Simulation summary

Crystal & Space group & System & Method & Remark & Result \\
\hline
CrMnSe2 & Imm2 & - & MACE-MPA-0 (machine-learned potential) & without LO-TO splitting & top zone-centre optical mode 191 cm^-1 \\
CaTaCo$_{5}$Ni$_{5}$ & #35 & - & DFT-LDA & - & N(E) within ~0.4 eV of E$_{F}$ 1.307 states/eV per atom; spin polarization P close to the Fermi level -42.53 %; maximum site-projected spin moment 1.451 Bohr magnetons \\
WNbS$_{2}$Se$_{2}$ & #187 & - & PBE+D3(BJ) & - & N(E) within ~0.2 eV of E$_{F}$ 0.475 states/eV per atom \\
HfSn2SiO8 & Cmm2 & -0.75% uniaxial strain along [010] & DFT (PBEsol) & - & harmonic mean of the directional hole effective masses 1.618 m₀; energy relative to the unstrained structure 0.995 meV per atom; uniaxial stress σ (positive in tension) -3.440 GPa \\
Co$_{3}$NiSi$_{8}$ & #12 & - & GFN1-xTB (tight binding) & - & mean atomic volume 13.9 Å^3/atom \\
ordered CdSe$_{0.25}$Te$_{0.75}$ & #156 & - & PET-OMAD-S (machine-learned potential) & - & E$_{f}$ -0.41 eV atom⁻¹ \\
ordered In$_{0.75}$Ga$_{0.25}$Se & #156 & -1% biaxial strain in the (0001) plane & HSE06@PBE & - & computed band gap E$_{g}$ 1.19 eV \\
Cu$_{2}$InGaO$_{4}$ & #164 & at 9 GPa & DFT (PBEsol) & doubtful & harmonic mean of the directional hole effective masses 2.857 m₀ \\